Crystal	Case	Theory	Remark	Most negative segregation energy among the sites, from the most stable site in bulk Ir (negative = attractive) [eV]
Ru at the Σ11 (113)[1-10] symmetric tilt grain boundary in fcc Ir	1.17 solute atoms per nm²	DFT (r2SCAN)	this method missed its lab check; the solute's site lies off the boundary plane	-0.01